HNMe2 adsorbed on bare rutile GeO2(110) (undissociated, 0.93 molecules/nm²) was studied in HSE06-D3//r2SCAN+rVV10 (remark: depends on the slab's thickness), where its electronic adsorption energy ΔE_ads, exothermic negative equals -2.30 eV.

An O atom (bonded to 4 In at 2.14 to 2.24 Å) in In2O3 (amorphous) (quenched sample no. 7, free of defects) was studied in HSE06 on r2SCAN geometries (remark: such values missed their lab check; a learned potential made the glass; the sign means little, as η is near 1), where its nuclear quadrupole coupling constant C_Q of ¹⁷O equals -1.74 MHz.

Within optB88-vdW//rev-vdW-DF2, the reaction SiCl3OC(CH3)(CHC(CH3)(O))* → SiCl2OC(CH3)(CHC(CH3)(O))* + Cl* on Co/Si-terminated CoSi2(110) (remark: the same calculation in rev-vdW-DF2 missed its lab check; DFT didn't follow the whole path) is found to have an apparent activation energy relative to the gas-phase reactant of -1.40 eV.

Carbon in an interstitial position (C_{i}) in monoclinic ZrO2 (total magnetization (μB): 1 for q = -3, 0 for q = -4, metastable minimum for q = -4) was studied in HSE06 (remark: one charge is never the lowest (negative U); the same atoms are lower as another defect; such barriers missed their lab check, and real ones can be far lower), where its classical electron trapping barrier from configuration-coordinate potential energy curves, defect charge -3 before capture equals 0.01 eV and its electron capture barrier from Marcus theory (initial charge state -3) equals 0.02 eV.

N2 on mono-Cl-terminated Ge(100)-(2×1), both dimer atoms carrying one Cl each (undissociated, 0.78 molecules/nm²) was studied in r2SCAN+rVV10, where its d_min(N_ads···Cl_surf), nonbonded equals 3.51 Å and its largest change in d(N–N) from the free to the adsorbed molecule equals 0.001 Å.

An In atom (bonded to 5 O; to 6 O without the defect; 2.71 Å from the defect) at an O vacancy (charge +2; the missing O was bonded to 2 In, 1 Ga and 1 Zn; nearest metals Ga at 2.1 Å, Zn at 2.4 Å, In at 2.4 Å, In at 2.7 Å and Ga at 3.0 Å) in In-Ga-Zn oxide (amorphous, 2:1:2 metal atomic ratio) was studied in HSE06 on r2SCAN geometries (remark: such values missed their lab check, which had only other elements; a learned potential made the glass; includes a lasting rearrangement of the glass), where its C_Q(¹¹⁵In) equals -225 MHz.

Within PBEsol on HSE06 geometries, cobalt in an interstitial position (Co_{i}) in zinc-blende Si0.5Ge0.5 in F-43m (an ordered alloy, charge 0, spin 3/2, about Td symmetry, nucleus: Si with 4 Ge at 2.40 Å, 9.9 Å from the atom with the most spin, mean of 12 alike) (remark: not a gapped ground state in this method) is found to have a ∫(ρ↑ − ρ↓) dV over the atom's Voronoi cell of 0.007 electrons.

Within r2SCAN on HSE06 geometries, a zirconium–calcium defect pair (ZrGa–CaGa) in β-Ga2O3 in C2/m (charge +1, spin 1/2, on the Ga site with 6 O at a mean 2.00 Å and the Ga site with 6 O at a mean 2.00 Å, about C1 symmetry, nucleus: O with 3 Ga at 1.86 to 1.95 Å, 2.74 Å from the atom with the most spin) (remark: in a test radical the isotropic part was over 25% off the all-electron value) is found to have a ¹⁷O isotropic hyperfine coupling constant of -10.5 MHz and an anisotropic part b of the ¹⁷O hyperfine interaction (A∥ = a_iso + 2b) of -10.7 MHz.

Within HSE06, Ti on Hf's site in HfZrO4 in Pc (net spin 1 μB at charge -1 and 2 μB at charge -2) (remark: such barriers missed their lab check, and real ones can be far lower) is found to have a classical electron trapping barrier from configuration-coordinate potential energy curves, defect charge -1 before capture of 0.03 eV and an electron capture barrier from Marcus theory (initial charge state -1) of 0.04 eV.

A Si atom (in C8H20N2Si; bonded to 2 N, and to 2 Ir of the surface) of reacted SiH2(NEt2)2 (split into C8H20N2Si (on Ir) and 2 × H (on Ir)) on bare (111)-oriented iridium surface (θ = 0.63 nm⁻²) was studied in r2SCAN ΔSCF on r2SCAN+rVV10 geometries (remark: not checked against measurements; other products may be lower), where its core-level Si 2p3/2 binding-energy shift (relative to Si bonded to 2 H and 2 N in gaseous SiH2(NEt2)2, after adding the adsorbate-free surface's work function) equals -0.27 eV, its initial-state part of the Si 2p3/2 shift (relative to Si bonded to 2 H and 2 N in gaseous SiH2(NEt2)2, after adding the adsorbate-free surface's work function) equals 2.56 eV and its final-state (screening) part of the Si 2p3/2 shift (relative to Si bonded to 2 H and 2 N in gaseous SiH2(NEt2)2, after adding the adsorbate-free surface's work function) equals -2.83 eV.

zinc on the hafnium site near the interface of a-HfO2 on a-InGa3Zn2O8 (0.1 Å into the amorphous InGa3Zn2O8 from interface 1, at a site bonded to 6 O, Fermi level at the VBM of amorphous InGa3Zn2O8, against hcp Zn and hcp Hf) was studied in r²SCAN (remark: one site in one model; includes a wider rearrangement of the stack; not converged with the cell's size; its depth differs with its charge; not checked against measurements), where its E_form(q = -2) equals 10.47 eV.

the encounter complex for gas-phase conversion of CoCl2 and Si2H6 into CoHCl and SiH3SiH2Cl by ligand exchange (quartet PES) was studied in ωB97M-V//ωB97X-D3(BJ) (remark: not checked against measurements), where its H − H(separated reactants) at 298 K equals -33.1 kJ mol⁻¹.

An added Br atom (bonded to 1 Si at 2.22 Å; 0.8 Å into the amorphous SiO2 from the interface) at a Si dangling bond (backed by three Si, a model of the Pb1 centre) with added Br (charge 0; at the interface) in a stack of SiO2/Si(001) was studied in r2SCAN ΔSCF on HSE06 geometries (remark: atoms' shifts narrowly missed their lab check; one small model of the interface), where its Br 3d5/2 BE (vs. Si VBM, calibrated to one measured peak) equals 68.86 eV.

Within r2SCAN+rVV10, the reaction O-As(OEt)2* + Sb(SiMe3)3 → O-As(OEt)(Sb(SiMe3)2)* + SiMe3(OEt) (ligand swap with a co-reactant; following O-H* + As(OEt)3 → O-As(OEt)2* + EtOH; the grafted As is bonded to one O of the surface) on α-cristobalite SiO2(101) surface with a single-silanol density of 4.9 nm⁻² (1.63 nm² supercell) is found to have a new As-Sb bond length in the product of 2.68 Å.

gaseous Sc(OEt)3 (name: triethoxoscandium) was studied in ωB97M-V without VV10//ωB97X-D3(BJ), where its μ equals 0.39 D.

Within ωB97M-V//ωB97X-D3(BJ), the gas-phase dissociation PtHMe(cod)⁻ → PtHMe⁻ + cod (cod: 1,5-cyclooctadiene) (remark: not checked against measurements; the ion is at best metastable; a dipole-bound anion wouldn't show in this basis) is found to have a dissociation energy D_0 of 1.54 eV.

An In atom (bonded to 5 O and 1 H; to 5 O without the defect; 2.31 Å from the defect) at an O vacancy with one H 2.6 Å away (charge -1; as H on metal; the missing O was bonded to 3 In; the metals nearest to the vacant site are In at 1.6 Å, In at 2.2 Å, In at 2.5 Å, In at 2.8 Å and Ga at 3.0 Å) in a-InGaO (In:Ga = 3:1) was studied in r²SCAN (remark: not checked against measurements; a learned potential made the glass; it may ionize in a larger cell; metals trap two of the electrons, and in HSE06 such forms are almost never as stable as charge +1; without the cell's charged background, about 0.2 eV higher per unit of positive charge; with the core hole its sign may differ), where its In 1s binding energy shift in the initial-state approximation, relative to the In mean in the pristine film equals -0.12 eV and its change in the atom's initial-state In 1s binding energy on introducing the defect equals -0.09 eV.

an excess bromine atom in a-Ti35Si22N43 (mean across supercells, equilibrium occupancy θ = 0.5 at the most stable site, ideal Br2 gas) was studied in PBEsol on rescaled r2SCAN geometries (remark: not checked against measurements; a site's energy may be too low, if the glass itself settled; a most stable site has a host atom moved to another place, and a lower one may have been missed; the glass itself settled at a site, which makes this unsure; a learned potential made the glass), where its lg(p_gas/bar) at 25 °C equals -33.4, its lg(p_gas/bar) at 100 °C equals -24.8 and its lg(p_gas/bar) at 400 °C equals -9.7.

Within HSE06, O_i defect in amorphous In-Zn oxide, cation ratio In:Zn = 2:1 (at a site where it relaxes in charge state 0 to a peroxide ion, with O–In bonds of 2.21 and 2.37 Å on one O and 2.18 and 2.18 Å on the other) (remark: a learned potential made the glass; not checked against measurements, and a related check on crystals missed; the RPA puts such levels lower in energy; one site in one model; includes a lasting rearrangement of the glass) is found to have a (0/2-) defect level below the bottom of the conduction band of 0.58 eV.

Within rev-vdW-DF2//r2SCAN+rVV10, the reaction RuCp2 → Ru(C5H5)* + C5H5* (dissociative adsorption) on bare Mo(110) facet (1.12 nm² supercell) (remark: not checked against measurements) is found to have an energy of the product at the best site found, relative to the separated reactants of -4.10 eV.

Within HSE06 on r2SCAN+rVV10 geometries, zb-AlN:Ga,Lu with Ga on 4.17% and Lu on 4.17% of cation sites (fully relaxed, single Al44Ga2Lu2N48 SQS) (remark: not checked against measurements) is found to have a ΔE relative to wurtzite of 55.4 meV per formula unit.

A fluorine substitutional on tellurium (FTe) in zinc-blende CdTe in F-43m (charge state -1) was studied in r²SCAN (remark: such values missed their lab check, which had only other elements), where its initial-state Te 3d core-level binding-energy shift relative to the perfect crystal, averaged over 4 atoms 5.1 Å from the defect center equals -0.42 eV.

lead diffusion along the Σ5 (310)[001] symmetric tilt grain boundary in fcc rhodium was studied in RPBE (remark: the same calculation in r2SCAN missed its lab check), where its relative stability of substitutional Pb (energy above the lowest-energy Pb state there) equals 0.00 eV, its E(Pb_Rh + V_Rh pair) − E(most stable Pb state there) equals 0.51 eV and its relative energy of the Pb interstitial or interstitialcy, referenced to the most stable Pb state there equals 0.87 eV.

One impact of a neutral 25 eV Kr atom on Si(100)-(2×1), with one F on each dimer atom (incident along the normal, aimed at a point 0.1 Å from the highest Si atom, on a line that passes 0.59 Å from F 1.5 Å above the top and 0.10 Å from Si at the top, slab at 0 K) was studied in r2SCAN+rVV10 on r2SCAN geometries (remark: not checked against measurements; one trajectory, not a mean), where its energy of the relaxed post-impact slab and all outgoing species at rest, relative to the initial slab plus the isolated projectile equals 6.52 eV.

Within PBEsol ΔSCF on HSE06 geometries, a Si atom (bonded to 3 O at 1.60 to 1.61 Å and 1 N at 1.73 Å; bonded to the added O; 0.8 Å into the amorphous SiO2 from the interface) at an N dangling bond (backed by two Si) with O in place of the N (charge 0; 0.1 Å into the amorphous SiO2 from the interface) in a stack of nitrided SiO2 on Si0.75Ge0.25(110) strained to Si (remark: atoms' shifts narrowly missed their lab check; one small model of the interface; the frozen core made Si's shifts 12% too large in test molecules; includes this model's interface dipole) is found to have a Si 2p BE shift (reference: mean line position inside defect-free Si0.75Ge0.25) of 2.57 eV, an initial-state Si 2p CLS vs. the mean line of the defect-free Si0.75Ge0.25 interior of 0.92 eV and a Si 2p core-level shift due to final-state screening, measured from the interior average of the Si0.75Ge0.25 with the defect absent of 1.65 eV.

La on Al's site next to interstitial O in alpha-Al2O3 in R-3c (charge -1, spin 1/2, about C1 symmetry, nucleus: Al with 7 O at 1.84 to 2.12 Å, 1.85 Å from the atom with the most spin) was studied in PBEsol on HSE06 geometries (remark: this charge is never the stable one), where its aluminum-27 nuclear quadrupole coupling eQV_zz/h equals 3.18 MHz and its ∫(ρ↑ − ρ↓) dV over the atom's Voronoi cell equals -0.003 electrons.

the reaction Ni(EtCp)2(g) + 7 N2H4(g) → Ni(s) + 14 HCN(g) + 16 H2(g) was studied in r2SCAN+rVV10//rev-vdW-DF2 (remark: this method missed its lab check, putting depositions too far uphill), where its reaction energy without zero-point or thermal corrections equals 19.23 eV, its free energy change of the reaction at 200 °C, 1 bar of each gas equals 0.17 eV, its free energy change of the reaction at 300 °C, 1 bar of each gas equals -2.88 eV and its free energy change of the reaction at 400 °C, 1 bar of each gas equals -5.97 eV.

Within ωB97M-V//ωB97X-D3(BJ), the gas-phase dissociation Se(OH)(OtBu)⁺ → Se(OH)⁺ + OtBu (remark: not checked against measurements) is found to have a dissociation energy D_0 of 3.53 eV.

Pca2₁ Hf0.5Zr0.5O2 with 6.25% Sr on cation sites, compensated by vacancies on 3.12% of O sites ((111) film, -2% biaxial strain, Hf15Zr15Sr2O62 SQS cell, homogeneous polarization switching via Pbcm with O crossing the cation planes) was studied in r2SCAN+rVV10, where its V‡ per cation site equals 32.94 Å³ and its calculated bandgap (at the transition state) equals 4.0 eV.

the perovskite polymorph of NaTaO3 ((110) film at +2% biaxial strain, space group Pna21, pseudocubic axes a ≤ b) was studied in PBEsol on r2SCAN+rVV10 geometries (remark: not checked against measurements), where its average oxygen Born charge along a equals -3.14 e, its mean Born effective charge Z*bb of O equals -3.14 e and its site-averaged BEC of O along c equals -3.09 e.

Within PBEsol ΔSCF on HSE06 geometries, a Si atom (bonded to 4 N at 1.68 to 1.96 Å; 2.4 Å from the defect's centre; 4.9 Å into the amorphous Si3N4 from the interface at the Ga face (0001) of GaN) at an N vacancy (charge +3; 3.7 Å into the amorphous Si3N4 from the interface at the Ga face (0001) of GaN) in a stack of Si3N4 on polar GaN surfaces (remark: atoms' shifts narrowly missed their lab check; one small model of the interface; includes a wider rearrangement of the stack; a bond of the stack has broken; a lower structure may be missing; the frozen core made Si's shifts 12% too large in test molecules) is found to have an EB − ⟨EB⟩ for Si 2p (average taken inside the amorphous Si3N4 without the defect) of 1.01 eV, an initial-state component of the Si 2p binding-energy shift, referenced to the average peak position inside the pristine a-Si3N4 of 1.04 eV and a final-state relaxation component of the silicon 2p photoemission shift from the average line inside the amorphous Si3N4 before the defect is introduced of -0.03 eV.

The recoil ejection of ZnBr from the surface of a-InGaZnO4 with OH (reconstructed), OH → Br at 6.9 nm⁻² (kick along the outward normal to the group ZnBr as a whole with ligands that it shared with its neighbours, which has 2 Zn-O, 1 Zn-Br, 1 Br-In and 1 Br-Zn bonds to the surface and whose Zn lies 1.66 Å below the highest atom, 1.16 nm² cell at 0 K, one trajectory after a recoil of 4.775 eV, the departing fragment being the kicked atoms with any ligands that hung on them, less any that have broken away) was studied in r2SCAN molecular dynamics (remark: may be off, as the trajectory didn't conserve energy well; a learned potential made the glass), where its force pulling the departing fragment back at t = 23.04 fs equals 2.34 eV/Å, its force pulling the departing fragment back at t = 44.04 fs equals 2.09 eV/Å, its force pulling the departing fragment back at t = 74.04 fs equals 1.11 eV/Å, its force pulling the departing fragment back at t = 104.04 fs equals 0.76 eV/Å, its force pulling the departing fragment back at t = 140.04 fs equals 0.15 eV/Å and its force pulling the departing fragment back at t = 179.04 fs equals 0.46 eV/Å.